tetragonal GaCa2CuSe4 (I-42m, #121) / PBEsol+D3(BJ) / cell volume per atom 26.5 Å3/atom